Simulation summary

tetragonal ZrCu2Ni2In (P-4m2, tetragonal) by PET-OMat-S (machine-learned potential) => lowest zone-center optical phonon frequency (negative if imaginary) 72.06 1/cm
tetragonal TaZrInAl (P4mm, tetragonal) by PET-OMAD-S (machine-learned potential) => lowest zone-center optical phonon frequency (negative if imaginary) 96.95 1/cm
CdSnAsSb (Cc) by DFT (PBEsol) => lowest zone-center optical phonon frequency (negative if imaginary) 34.60 1/cm
orthorhombic MoRuCoAl (Pmmm, orthorhombic) by DFT (r2SCAN) => lowest zone-center optical phonon frequency (negative if imaginary) 141.2 1/cm
trigonal GaAl2Bi3 (P3m1, trigonal) by PET-OMat-S (machine-learned potential) => lowest zone-center optical phonon frequency (negative if imaginary) 21.27 1/cm
orthorhombic Sr2In2Se5 (Ima2, orthorhombic) by SevenNet-0 (machine-learned potential) => lowest zone-center optical phonon frequency (negative if imaginary) 33.41 1/cm
Cu5Zn4Pb (P4/mmm) by PET-OMAD-S (machine-learned potential) => lowest zone-center optical phonon frequency (negative if imaginary) 35.63 1/cm
tetragonal Sc5IrGa2 (I4/mmm, tetragonal) by DFT (PBEsol) => lowest zone-center optical phonon frequency (negative if imaginary) 61.66 1/cm
rhombohedral Al7As3P4 (R3m, rhombohedral) by SevenNet-l3i5 (machine-learned potential) => lowest zone-center optical phonon frequency (negative if imaginary) 44.55 1/cm
monoclinic ordered Mg0.5Zn0.5S0.5Se0.5 (Pm, monoclinic), (001) in-plane biaxial strain of +0.8% by DFT (PBEsol) => lowest zone-center optical phonon frequency (negative if imaginary) 60.43 1/cm, ⟨ε_∞⟩ 5.502, orientationally averaged refractive index in the long-wavelength limit 2.346
tetragonal CeCu2P2 (I4/mmm, tetragonal) by PET-OMat-S (machine-learned potential) => lowest zone-center optical phonon frequency (negative if imaginary) 109.9 1/cm
orthorhombic ordered AlSb0.875As0.125 (Fmm2, orthorhombic) by DFT (PBEsol) => lowest zone-center optical phonon frequency (negative if imaginary) 58.86 1/cm
epsilon-iron monosilicide, at 8 GPa by DFT-LDA => lowest zone-center optical phonon frequency (negative if imaginary) 224.0 1/cm
C22H32Se4 (P-1) by rVV10 => lowest zone-center optical phonon frequency (negative if imaginary) 34.23 1/cm
orthorhombic elemental chlorine (Cmce, orthorhombic), at 3 GPa by r2SCAN+D3(BJ) => lowest zone-center optical phonon frequency (negative if imaginary) 65.32 1/cm
rhombohedral LiIr2AuO6 (R3, rhombohedral) by MACE-MPA-0 (machine-learned potential) => lowest zone-center optical phonon frequency (negative if imaginary) 66.22 1/cm